Simulation summary

With HSE, we obtain for PdTiTe4 (P-3m1, no. 164) a computed band gap of 0.00 eV.

Calculations on AgYSe2 (P-3m1, no. 164) with mTASK yield a hole mass (harmonic mean over directions) of 0.370 m_e.

Calculations on wurtzite BP (under biaxial strain of +1.5% in the (11-20) plane) with HSE yield a strain normal to the (11-20) plane of -0.270 %.

Calculations on Al2MoTi5C4 (P-3m1, no. 164) with HISS yield a computed band gap of 0.00 eV.

With DFT-LDA, we obtain for Li2HfCl6 (R-3) a bulk modulus of 22 GPa.

With PET-MAD-S 1.6 (machine-learned potential), we obtain for SnPb2S2Te (P3m1, no. 156) a lowest optical phonon at the zone centre (negative if imaginary) of 29.27 cm⁻¹.

Calculations on Ca3WO6 (C2/m) (-1.5% uniaxial strain along [100]) with r²SCAN yield an energy relative to the unstrained cell of 1.859 meV/atom and a uniaxial stress, positive in tension of -3.046 GPa.

Calculations on Cs3LaLu2S6 (Cm) with GGA-PBEsol yield an elastic Debye temperature of 229.0 K.